Computed values

We ran DFT-PBEsol on Ag substituting for Rh (site 2 of 5) in MoFeRh14 in P4/mmm (on 1 of 28 sublattice sites) and found that its substitution energy is 0.42 eV.